Simulation summary

crystal	case	functional	remark	result
Si(100)(2×1) with 0.5 ML OH and 0.5 ML H paired on each dimer, with OH confined to one side of the row	Si atom (bonded to 2 F, and to O of the surface) of intact adsorbed SiF2, coverage 0.85 per nm²	HSE06 ΔSCF on r2SCAN+rVV10 geometries	its lab check passed, but had no case like this; the surface is metastable, as it has a lower form; at best metastable, as a reacted form is lower	Si 2p3/2 binding energy (referenced to the vacuum level of the adsorbate-free surface, calibrated to one measured line) 106.72 eV; Si 2p3/2 CLS relative to the substrate component 3.03 eV
α-quartz SiO2(0001) with 9.7 geminal silanols per nm²	Si atom (bonded to 2 Cl, and to O of the surface) of intact adsorbed SiCl2, coverage 0.70 per nm²	r2SCAN ΔSCF on r2SCAN+rVV10 geometries	its lab check passed, but had no case like this	Si 2p3/2 binding energy (referenced to the vacuum level of the adsorbate-free surface, calibrated to one measured line) 107.65 eV; Si 2p3/2 CLS relative to the substrate component -1.04 eV; initial-state component of the Si 2p3/2 binding energy shift with respect to the substrate line -0.85 eV; final-state (screening) contribution to the Si 2p3/2 binding energy shift from the substrate line -0.19 eV
bare β-Si3N4(0001)	surface Si atom (bonded to H and 3 N; 0.2 Å below the adsorbate-free surface's top heavy atom; Si-N 1.74 to 1.77 Å; one of 2 alike) beside reacted trisilylamine (split into H6NSi3 (on N and Si) and 3 × H (on Si)), coverage 0.67 per nm²	r2SCAN ΔSCF on r2SCAN+rVV10 geometries	its lab check passed, but had no case like this; the surface is metastable, as it has a lower form; other products may be lower	Si 2p3/2 binding energy (referenced to the vacuum level of the adsorbate-free surface, calibrated to one measured line) 106.95 eV; Si 2p3/2 CLS relative to the substrate component 0.14 eV; initial-state component of the Si 2p3/2 binding energy shift with respect to the substrate line 0.02 eV; final-state (screening) contribution to the Si 2p3/2 binding energy shift from the substrate line 0.12 eV
Si0.5Ge0.5(100) with OH and H coadsorbed at the Si and Ge sites, respectively, of every dimer, on alternate sides of the row	surface Si atom (bonded to O and 2 Si, and to F of the adsorbate; 1.5 Å below the adsorbate-free surface's top heavy atom) beside reacted NF3 (split into F2N (on Ge) and F (on Si)), coverage 0.82 per nm²	HSE06 ΔSCF on r2SCAN+rVV10 geometries	one random arrangement of the alloy; other products may be lower	Si 2p3/2 binding energy (referenced to the vacuum level of the adsorbate-free surface, calibrated to one measured line) 105.52 eV; Si 2p3/2 CLS relative to the substrate component 1.78 eV
clean monoclinic HfO2(001) surface	Si atom (bonded to 3 Cl and Si, and to 2 O of the surface) of intact adsorbed Si2Cl6, coverage 0.95 per nm²	r2SCAN ΔSCF on r2SCAN+rVV10 geometries	its lab check passed, but had no case like this; the surface is metastable, as it has a lower form; at best metastable, as a reacted form is lower	Si 2p3/2 binding energy (referenced to the vacuum level of the adsorbate-free surface, calibrated to one measured line) 107.71 eV